Task: estimate the r²SCAN result for mercury substituting for aluminum (Hg_Al) in Al2LaBaGe2 in P-3m1 (1/8 substitution).
Answer: N(E) within ~0.4 eV of E_F 0.427 states/eV per atom

Q: What does PBEsol give for Ga substituting for Hg (site 1 of 2) in Hg2SnGeAs4 in I-4 (1 in 8)?
A: The computed energy gap between occupied and unoccupied states is 0.000 eV.

Task: estimate the TM result for SnRh2Y in P4/mmm.
Answer: N(E) within ~0.4 eV of E_F 0.600 states/eV per atom

Q: What does PBEsol give for MoNb2Si in P4_2/mmc?
A: The heat of formation is -0.5 eV/atom.

Task: estimate the r²SCAN result for the neutral oxygen vacancy (V_O) (site 3 of 6) in Zn2Cd3MgO6 in Pm (24-atom host supercell, chemical potentials taken from the elemental phases).
Answer: formation energy E_f 2.8 eV

Task: estimate the HSE06 result for the (010) face of ZnCdMgSe3 in Imm2 (film 4.2 angstroms in thickness).
Answer: valence band maximum below the vacuum level 6.5 eV

Task: estimate the PBEsol result for mercury substituting for indium (Hg_In) in InRuBa2O6 in Fm-3m (1/4 substitution) (remark: not the ground state).
Answer: ΔE_sub 3.9 eV

Q: What does r²SCAN give for the neutral yttrium vacancy (V_Y) (next to 2 Pt and 2 Se) in Pt2Y7Se2 in Imm2 (33-atom host supercell, chemical potentials taken from the elemental phases)?
A: The formation energy E_f is 2.7 eV.

Q: What does AM05 give for mercury substituting for zinc (Hg_Zn) (site 3 of 3) in Zn3PdBa4 in Pmm2 (1/12 substitution)?
A: The N(E) within ~0.4 eV of E_F is 0.729 states/eV per atom.

Task: estimate the HSE06+D3 result for PtHf2Se4S2 in Cm.
Answer: theoretical density 7.337 g/cc, avg. NN distance r_NN 2.510 Å, unit-cell edge length a 18.49 Å, b 3.687 Å, lattice parameter c 6.192 Å and angle between the a and c axes of the conventional cell 91.96 deg

Q: What does PBEsol give for arsenic substituting for oxygen (As_O) (2-fold site) in VInO4-V (1/16 substitution)?
A: The net magnetic moment of the simulation cell (spin only) is 1 Bohr magnetons and the maximum site-projected spin moment is 0.447 Bohr magnetons.

Task: estimate the PBEsol+DMFT result for a neutral Ni vacancy (next to 4 Co, 4 Fe and 4 Pt) in Fe3CoPt2Ni2 in Pmmm (32-atom cell).
Answer: long-time d-shell moment in the paramagnet (maximum over sites) 2.620 Bohr magnetons and largest instantaneous d-electron local moment 2.831 Bohr magnetons